Calculated properties

formula; symmetry; case; functional; ¹⁴N nuclear quadrupole coupling constant [MHz]; atomic spin population (Voronoi partitioning) [electrons]
beta-Si3N4; P6_3/m; substitutional platinum impurity at the silicon site, charge -1, spin 1/2, about C1 symmetry, nucleus: N with 3 Si at 1.74 to 1.78 Å, 3.04 Å from the atom with the most spin; r2SCAN on HSE06 geometries; -2.02; 0.039